{"formula": "Sn(NMe2)4 adsorbed on α-cristobalite SiO2(101) with 2.4 OSiMe3 and 2.4 OH per nm²", "case": "coverage 0.61 per nm², intact", "xc": "RPBE-D3//r²SCAN+rVV10", "remark": "not checked against measurements; one of several forms of this termination; at best metastable, as a reacted form is lower in r2SCAN+rVV10", "electronic adsorption energy ΔE_ads, exothermic negative [eV]": -0.69}
{"formula": "benzaldehyde adsorbed on Si(100)-(2×1), with one H on each dimer atom", "case": "molecularly adsorbed at 0.85 per nm²", "xc": "HSE06-D3//r²SCAN+rVV10", "remark": "not checked against measurements; at best metastable, as a reacted form is lower in r2SCAN+rVV10", "electronic adsorption energy ΔE_ads, exothermic negative [eV]": -0.48}
{"formula": "AlCl3 adsorbed on β-Si3N4(0001) with 6.0 Cl and 6.0 NH per nm²", "case": "coverage 0.67 per nm², intact", "xc": "r²SCAN+rVV10", "remark": "not checked against measurements; counts from the monomer, though the vapour can be largely dimers", "electronic adsorption energy ΔE_ads, exothermic negative [eV]": -0.49}
{"formula": "adsorbed SiF2 on hydroxylated anatase-TiO2(001), 4.7 terminal OH/nm²", "case": "molecularly adsorbed at 0.78 per nm²", "xc": "r²SCAN+rVV10", "remark": "not checked against measurements; the gap nearly closes, so it's sensitive to the cell and method; the real surface's reconstruction is left out; a bond of the surface opens", "electronic adsorption energy ΔE_ads, exothermic negative [eV]": -2.75}